Simulation summary

Calculations on SrZn4Ga2 (space group Cmmm) with DFT-r2SCAN yield a bare Drude plasma energy of 6.28 eV, a minimum unscreened plasma energy over polarizations of 5.89 eV, a lowest plasmon energy of 12.49 eV, a solar absorptance at zero transmittance of 33 %, a luminous transmittance of a 10 nm thick film of 14 % and a spectral width of the hyperbolic regime of 0.00 eV. With DFT-r2SCAN, we obtain for Y3RhIr2Zn2Sn (space group Amm2) a bare Drude plasma energy of 3.07 eV, a minimum unscreened plasma energy over polarizations of 2.69 eV, a lowest plasmon energy of 14.66 eV, a plasmonic quality factor −ε_1/ε_2 at 633 nm of 0.12, a solar absorptance at zero transmittance of 40 % and a luminous transmittance of a 10 nm thick film of 26 %. With DFT-r2SCAN, we obtain for Y₄Rh₂Ga (space group R3̄m, no. 166) a bare Drude plasma energy of 3.53 eV, a minimum unscreened plasma energy over polarizations of 3.47 eV, a lowest plasmon energy of 11.85 eV, a plasmonic quality factor −ε_1/ε_2 at 633 nm of 0.06, a solar absorptance at zero transmittance of 46 % and a luminous transmittance of a 10 nm thick film of 37 %. With DFT-r2SCAN, we obtain for Ca2Pt4InGe3 (space group P-4m2) a bare Drude plasma energy of 4.64 eV, a minimum unscreened plasma energy over polarizations of 3.08 eV, a lowest plasmon energy of 14.17 eV, a plasmonic quality factor −ε_1/ε_2 at 633 nm of 0.64, a solar absorptance at zero transmittance of 36 % and a luminous transmittance of a 10 nm thick film of 37 %. With DFT-r2SCAN, we obtain for Y₂AuO₄ (space group I4/mmm, no. 139) a bare Drude plasma energy of 4.07 eV, a minimum unscreened plasma energy over polarizations of 0.01 eV, a lowest plasmon energy of 2.10 eV, an interband absorption onset energy of 3.26 eV, a width of the transparency window above the plasmon of 1.16 eV and a solar absorptance at zero transmittance of 55 %. Calculations on Pd₄PtIn₅ (space group P4/mmm, no. 123) with DFT-r2SCAN yield a bare Drude plasma energy of 7.35 eV, a minimum unscreened plasma energy over polarizations of 7.07 eV, a lowest plasmon energy of 11.51 eV, a plasmonic quality factor −ε_1/ε_2 at 633 nm of 0.38, a solar absorptance at zero transmittance of 30 % and a luminous transmittance of a 10 nm thick film of 43 %. With DFT-r2SCAN, we obtain for ErRh₂B₂C (space group I4/mmm, no. 139) a bare Drude plasma energy of 4.77 eV, a minimum unscreened plasma energy over polarizations of 4.42 eV, a lowest plasmon energy of 14.75 eV, a solar absorptance at zero transmittance of 45 %, a luminous transmittance of a 10 nm thick film of 25 % and a spectral width of the hyperbolic regime of 0.00 eV. With DFT-r2SCAN, we obtain for AgZn₄Ga₃ (space group C2/m, no. 12) a bare Drude plasma energy of 8.59 eV, a minimum unscreened plasma energy over polarizations of 7.50 eV, a lowest plasmon energy of 12.65 eV, a plasmonic quality factor −ε_1/ε_2 at 633 nm of 1.2, a solar absorptance at zero transmittance of 17 % and a luminous transmittance of a 10 nm thick film of 12 %. Calculations on MoFeNiPt (space group I-4m2) with DFT-r2SCAN yield a bare Drude plasma energy of 3.90 eV, a minimum unscreened plasma energy over polarizations of 3.39 eV, a solar absorptance at zero transmittance of 37 %, a luminous transmittance of a 10 nm thick film of 14 %, a spectral width of the hyperbolic regime of 0.00 eV and a mean interband ε″ (800–2500 nm) of 50. Calculations on Sc2HfNi3 (space group Cmmm) with DFT-r2SCAN yield a bare Drude plasma energy of 5.36 eV, a minimum unscreened plasma energy over polarizations of 4.71 eV, a lowest plasmon energy of 13.59 eV, a solar absorptance at zero transmittance of 42 %, a luminous transmittance of a 10 nm thick film of 42 % and a spectral width of the hyperbolic regime of 0.00 eV. Calculations on LaY4As5 (space group C2/m) with r²SCAN+rVV10 yield a bare Drude plasma energy of 1.54 eV, a lowest plasmon energy of 10.85 eV, a solar absorptance at zero transmittance of 63 %, a luminous transmittance of a 10 nm thick film of 42 %, a spectral width of the hyperbolic regime of 0.00 eV and a mean interband ε″ (800–2500 nm) of 7.1. Calculations on Sc₅As₄Te (space group Immm, no. 71) with DFT-r2SCAN yield a bare Drude plasma energy of 3.08 eV, a minimum unscreened plasma energy over polarizations of 2.47 eV, a lowest plasmon energy of 0.84 eV, a width of the transparency window above the plasmon of 0.00 eV, a solar absorptance at zero transmittance of 60 % and a luminous transmittance of a 10 nm thick film of 34 %.